crystal	space group	case	functional	remark	formation energy [eV]
NbSSe	Pm, monoclinic	neutral Se on the S site (site 2 of 2), 36-atom supercell, elemental reference states	PET-MAD-S 1.6 (machine-learned potential)	doubtful: it includes the strain energy of another functional's geometry	0.4
ordered GaTe0.5Se0.5	P3m1, trigonal	neutral Ga-site vacancy (site 1 of 8), 48-atom supercell, elemental reference states	optB88-vdW	doubtful: it includes the strain energy of another functional's geometry	2.6
Sn2GeSi3N8	Pm	neutral Si-on-Sn antisite (site 2 of 2), 28-atom cell, from the pure elements	SevenNet-l3i5 (machine-learned potential)	-	-3.6
Cu3In2AlO6	C2/m, monoclinic	neutral O-site vacancy (next to 1 Al and 1 Cu), 36-atom supercell, elemental reference states	PBEsol	-	4.0